First-principles data

LDA run on Bi2Se2Te, sheet (remark: doubtful) finished: ionization potential = 5.69 eV
SOGGA run on tetragonal K2VFCl4 (space group P4/mmm, tetragonal), neutral vacancy on the F sublattice, 32-atom cell finished: density of states within about 0.4 eV of the Fermi level = 0.372 states/eV per atom, spin polarisation near the Fermi level = 100 %, net spin moment of the cell = 8.999 μB, largest spin moment on one atom = 2.107 μB
r2SCAN run on Ti3AuH3 (space group Pm-3n), Ga substituting for Au, 1 in 4 finished: density of states within about 0.4 eV of the Fermi level = 0.509 states/eV per atom
r2SCAN+SOC run on orthorhombic YRhPtSi2 (space group Cmme, orthorhombic) finished: density of states within about 0.4 eV of the Fermi level = 0.324 states/eV per atom
HSE06 run on (110)-oriented cubic NbRhCoGa surface (space group F-43m, cubic), 6.4 Å film (remark: doubtful: it includes the strain energy of another functional's geometry) finished: surface energy = 2.41 J/m²
r2SCAN run on trigonal HgGeSe (space group P3m1, trigonal), Cd replacing Hg, 1 in 9 finished: density of states within about 0.4 eV of the Fermi level = 0.079 states/eV per atom
r2SCAN run on (101)-oriented tetragonal MgGa2Te4 surface (space group I-42m, tetragonal), 5.4 Å film finished: electron affinity = 4.08 eV
HSE12s run on (101)-oriented tetragonal Fe4CoGa surface (space group P4/mmm, tetragonal), 10.8 Å film finished: net moment = 2.39 μB per atom
PBEsol+SOC run on monoclinic K6Fe2O5 (space group Cm, monoclinic) finished: largest spin moment on one atom = 3.236 μB, largest orbital moment on one atom, in size = 0.054 μB
MACE-MPA-0 (machine-learned potential) run on tetragonal Cd5OS4 (space group I-4m2, tetragonal), P replacing S (site 2 of 2), 1 in 12 finished: substitution energy = 1.62 eV
HISS run on orthorhombic FrRb4H5 (space group Immm, orthorhombic) finished: calculated smallest direct gap = 3.896 eV
SevenNet-l3i5 (machine-learned potential) run on triclinic BaAgF5 (space group P-1, triclinic) (remark: without LO-TO splitting) finished: top optical phonon = 525 cm⁻¹
PBEsol run on (100)-oriented tetragonal NaZnAsO4 surface (space group I-4, tetragonal), 7.7 Å film finished: electron affinity = 4.34 eV
r2SCAN+D3(BJ) run on monoclinic Sr3SeTe2 (space group C2/m, monoclinic), S replacing Se, 1 in 5 (remark: doubtful: it includes the strain energy of another functional's geometry) finished: substitution energy = -0.10 eV
r2SCAN run on tetragonal La2Ni3AgSi4 (space group P-4m2, tetragonal), neutral vacancy on the Ni sublattice (4-fold site), 30-atom cell finished: density of states within about 0.4 eV of the Fermi level = 0.434 states/eV per atom
r2SCAN run on monoclinic MgCd2Hg2O5 (space group C2/m, monoclinic) finished: density of states within about 0.4 eV of the Fermi level = 0.108 states/eV per atom
revTPSS run on rhombohedral Ca2IrRh3 (space group R-3m, rhombohedral), neutral vacancy on the Ir sublattice, 24-atom cell (remark: doubtful: the average over energy may be far from the value at the Fermi level itself, and can even change the other way) finished: density of states within about 0.4 eV of the Fermi level = 0.981 states/eV per atom
BLYP run on Sr2Ni3 (space group Immm), (100) surface, 4.2 Å film (remark: doubtful) finished: work function = 1.48 eV
HSE06 run on zircon-type GdVO4, Bi replacing vanadium, 1 in 6 finished: calculated widest gap near the Fermi level = 3.716 eV, calculated gap between filled and empty levels = 3.716 eV, net spin moment of the cell = 42 μB, largest spin moment on one atom = 6.955 μB
LDA run on rhombohedral Hf2WTiC4 (space group R3m, rhombohedral) (remark: doubtful: it includes the strain energy of another functional's geometry) finished: energy of formation = -0.78 eV per atom
AM05 run on orthorhombic YZn2Ga2 (space group Fmmm, orthorhombic) finished: calculated band gap = 0.00 eV
PBEsol run on (010)-oriented monoclinic ScO2 surface (space group C2/m, monoclinic), 5.0 Å film finished: surface energy = 1.53 J/m²
r2SCAN run on InGa2Al2BAs6 (space group Cm) finished: volume = 22.1 Å³ per atom
LDA run on TiBr2, V substituting for Ti in a sheet, 25% V (remark: doubtful: the cells may be in different spin or electronic states, so their differences needn't come from the stated change) finished: net spin moment of the cell = 2.998 μB, largest spin moment on one atom = 2.009 μB